DFT results

Boltzmann equation in r²SCAN, with Ca's mass set to 24.3 run on calcium tetraboride (CaB₄) (Pnma, no. 62), temperature: 300, mass of: Ca, mass: 24.3 finished: mean relative phonon linewidth at 300 K (BTE, r2SCAN, one element's mass changed) = 0.50 %, off-diagonal share of the phonon thermal conductivity at 300 K from r2SCAN Boltzmann transport with one atomic species assigned a different mass = 1.00 %, r2SCAN BTE 4ph share of heat-carrying phonon scattering at T = 300 K with mass substitution on one element = 2.0 %, mean free path above which phonons carry half of the heat at 300 K (Boltzmann transport equation, r²SCAN, altered mass for one element) = 85.8 nm
Boltzmann equation in r²SCAN, with S's mass set to 43.1 run on palladium(II) sulfide (PdS) (P4₂/mmc, no. 131), temperature: 300, mass of: S, mass: 43.1 finished: mean relative phonon linewidth at 300 K (BTE, r2SCAN, one element's mass changed) = 0.41 %, off-diagonal share of the phonon thermal conductivity at 300 K from r2SCAN Boltzmann transport with one atomic species assigned a different mass = 0.19 %, r2SCAN BTE 4ph share of heat-carrying phonon scattering at T = 300 K with mass substitution on one element = 11.2 %, mean free path above which phonons carry half of the heat at 300 K (Boltzmann transport equation, r²SCAN, altered mass for one element) = 122.2 nm
Boltzmann equation in r²SCAN, with Li's mass set to 1 run on Li₂MnV(PO₄)₂ (P2₁/m, no. 11), temperature: 300, mass of: Li, mass: 1.0 finished: mean relative phonon linewidth at 300 K (BTE, r2SCAN, one element's mass changed) = 3.74 %, off-diagonal share of the phonon thermal conductivity at 300 K from r2SCAN Boltzmann transport with one atomic species assigned a different mass = 9.59 %, r2SCAN BTE 4ph share of heat-carrying phonon scattering at T = 300 K with mass substitution on one element = 9.1 %, mean free path above which phonons carry half of the heat at 300 K (Boltzmann transport equation, r²SCAN, altered mass for one element) = 29.6 nm
Boltzmann equation in r²SCAN+rVV10, with Se's mass set to 28 run on Si₂Se (Cmcm, no. 63), temperature: 300, mass of: Se, mass: 28.0 finished: mean relative phonon linewidth at 300 K (BTE, r2SCAN, one element's mass changed) = 0.56 %, off-diagonal share of the phonon thermal conductivity at 300 K from r2SCAN Boltzmann transport with one atomic species assigned a different mass = 0.29 %, r2SCAN BTE 4ph share of heat-carrying phonon scattering at T = 300 K with mass substitution on one element = 14.4 %, mean free path above which phonons carry half of the heat at 300 K (Boltzmann transport equation, r²SCAN, altered mass for one element) = 75.0 nm
Boltzmann equation in r²SCAN+rVV10, with Hg's mass set to 112.4 run on MgHg4Te5 (I-4m2), temperature: 300, mass of: Hg, mass: 112.4 finished: mean relative phonon linewidth at 300 K (BTE, r2SCAN, one element's mass changed) = 10.43 %
Boltzmann equation in r²SCAN, with Hg's mass set to 114.8 run on HgInAsSe (R3m), temperature: 300, mass of: Hg, mass: 114.8 finished: mean relative phonon linewidth at 300 K (BTE, r2SCAN, one element's mass changed) = 5.10 %, off-diagonal share of the phonon thermal conductivity at 300 K from r2SCAN Boltzmann transport with one atomic species assigned a different mass = 3.90 %, r2SCAN BTE 4ph share of heat-carrying phonon scattering at T = 300 K with mass substitution on one element = 39.2 %, mean free path above which phonons carry half of the heat at 300 K (Boltzmann transport equation, r²SCAN, altered mass for one element) = 17.3 nm
Boltzmann equation in r²SCAN, with Hg's mass set to 65.4 run on CuHg₂InS₄ (I4̄, no. 82), temperature: 300, mass of: Hg, mass: 65.4 finished: mean relative phonon linewidth at 300 K (BTE, r2SCAN, one element's mass changed) = 3.81 %, off-diagonal share of the phonon thermal conductivity at 300 K from r2SCAN Boltzmann transport with one atomic species assigned a different mass = 6.80 %, r2SCAN BTE 4ph share of heat-carrying phonon scattering at T = 300 K with mass substitution on one element = 40.3 %, mean free path above which phonons carry half of the heat at 300 K (Boltzmann transport equation, r²SCAN, altered mass for one element) = 50.7 nm
Boltzmann equation in r²SCAN, with In's mass set to 37.7 run on Sc₂InO (Cmcm, no. 63), temperature: 300, grain: 20, mass of: In, mass: 37.7 finished: mean relative phonon linewidth at 300 K (BTE, r2SCAN, one element's mass changed) = 0.85 %, off-diagonal share of the phonon thermal conductivity at 300 K from r2SCAN Boltzmann transport with one atomic species assigned a different mass = 1.35 %, r2SCAN BTE 4ph share of heat-carrying phonon scattering at T = 300 K with mass substitution on one element = 12.8 %, mean free path above which phonons carry half of the heat at 300 K (Boltzmann transport equation, r²SCAN, altered mass for one element) = 25.8 nm
Boltzmann equation in r²SCAN+rVV10, with N's mass set to 56 run on Nb₃N₂ (R3̄c, no. 167), temperature: 300, mass of: N, mass: 56.0 finished: mean relative phonon linewidth at 300 K (BTE, r2SCAN, one element's mass changed) = 0.23 %, off-diagonal share of the phonon thermal conductivity at 300 K from r2SCAN Boltzmann transport with one atomic species assigned a different mass = 0.59 %, r2SCAN BTE 4ph share of heat-carrying phonon scattering at T = 300 K with mass substitution on one element = 3.9 %, mean free path above which phonons carry half of the heat at 300 K (Boltzmann transport equation, r²SCAN, altered mass for one element) = 62.8 nm
Boltzmann equation in r²SCAN+rVV10, with Na's mass set to 39.1 run on Na2MgTe2 (Ibam), temperature: 300, mass of: Na, mass: 39.1 finished: mean relative phonon linewidth at 300 K (BTE, r2SCAN, one element's mass changed) = 11.23 %
Boltzmann equation in r²SCAN, with V's mass set to 200 run on MgVO₃ (Cmcm, no. 63), temperature: 300, mass of: V, mass: 200.0 finished: mean relative phonon linewidth at 300 K (BTE, r2SCAN, one element's mass changed) = 2.11 %, off-diagonal share of the phonon thermal conductivity at 300 K from r2SCAN Boltzmann transport with one atomic species assigned a different mass = 1.82 %, r2SCAN BTE 4ph share of heat-carrying phonon scattering at T = 300 K with mass substitution on one element = 18.8 %, mean free path above which phonons carry half of the heat at 300 K (Boltzmann transport equation, r²SCAN, altered mass for one element) = 104.9 nm
Boltzmann equation in r²SCAN, with K's mass set to 133 run on K₂MnSe₂ (Ibam, no. 72), temperature: 300, mass of: K, mass: 133.0 finished: mean relative phonon linewidth at 300 K (BTE, r2SCAN, one element's mass changed) = 3.61 %, off-diagonal share of the phonon thermal conductivity at 300 K from r2SCAN Boltzmann transport with one atomic species assigned a different mass = 10.77 %, r2SCAN BTE 4ph share of heat-carrying phonon scattering at T = 300 K with mass substitution on one element = 12.9 %, mean free path above which phonons carry half of the heat at 300 K (Boltzmann transport equation, r²SCAN, altered mass for one element) = 15.3 nm